Task: estimate the r²SCAN result for Ga2InZr5 (I4/mcm, no. 140).
Answer: average Bader charge of Zr 1.04 e, average Bader charge of In -1.90 e and average Bader charge of Ga -1.64 e

Task: estimate the r²SCAN+rVV10 result for H3LiSe2 (C2/m, no. 12).
Answer: average Bader charge of Li 0.88 e, average Bader charge of H 0.00 e and average Bader charge of Se -0.44 e

Q: What does r²SCAN give for Lu3Pt (Pnma)?
A: The average Bader charge of Lu is 1.00 e and the average Bader charge of Pt is -2.99 e.

Task: estimate the r²SCAN+rVV10 result for GdIPo (Pmmn, no. 59).
Answer: average Bader charge of Gd 1.75 e, average Bader charge of Po -1.10 e and average Bader charge of I -0.65 e

Task: estimate the r²SCAN result for B2MgRh3 (P6/mmm, no. 191).
Answer: average Bader charge of Mg 1.63 e, average Bader charge of Rh -0.55 e and average Bader charge of B 0.01 e

Task: estimate the r²SCAN result for Na3Mg2TaO6 (C2/m).
Answer: average Bader charge of Na 0.86 e, average Bader charge of Mg 1.75 e, average Bader charge of Ta 2.97 e and average Bader charge of O -1.51 e

Q: What does r²SCAN give for HINa2O (P21/m, no. 11)?
A: The average Bader charge of Na is 0.87 e, the average Bader charge of O is -1.42 e, the average Bader charge of H is 0.52 e and the average Bader charge of I is -0.85 e.

Q: What does r²SCAN give for Mo5Ta3 (Immm, no. 71)?
A: The average Bader charge of Ta is 0.59 e and the average Bader charge of Mo is -0.35 e.

Task: estimate the r²SCAN+rVV10 result for C18H10Cl2N2O4 (P21/c, no. 14).
Answer: average Bader charge of C 0.32 e, average Bader charge of H 0.20 e, average Bader charge of O -1.18 e, average Bader charge of N -1.29 e and average Bader charge of Cl -0.20 e

Task: estimate the r²SCAN result for Ba3BN3 (P4/mmm).
Answer: average Bader charge of Ba 1.37 e, average Bader charge of B 2.06 e and average Bader charge of N -2.06 e

Q: What does r²SCAN+rVV10 give for NiRb2Se4Ta (Fddd, no. 70)?
A: The average Bader charge of Rb is 0.82 e, the average Bader charge of Ni is 0.33 e, the average Bader charge of Ta is 1.73 e and the average Bader charge of Se is -0.93 e.

Q: What does r²SCAN give for CaF6Ge (P312, no. 149)?
A: The average Bader charge of Ca is 1.73 e, the average Bader charge of Ge is 2.82 e and the average Bader charge of F is -0.76 e.

Q: What does r²SCAN give for BPd2Rh4Zr2 (I4/mmm, no. 139)?
A: The average Bader charge of Zr is 1.81 e, the average Bader charge of Rh is -0.67 e, the average Bader charge of Pd is -0.59 e and the average Bader charge of B is 0.22 e.

Q: What does r²SCAN give for Al3GePt2Sc2 (Cm, no. 8)?
A: The average Bader charge of Sc is 1.58 e, the average Bader charge of Pt is -3.32 e, the average Bader charge of Al is 1.39 e and the average Bader charge of Ge is -0.70 e.

Q: What does r²SCAN give for La5Si3 (P63/mcm, no. 193)?
A: The average Bader charge of La is 1.19 e and the average Bader charge of Si is -1.96 e.

Task: estimate the r²SCAN result for SrMg6Sn2 (P4/mmm).
Answer: average Bader charge of Sr 1.41 e, average Bader charge of Mg 0.53 e and average Bader charge of Sn -2.29 e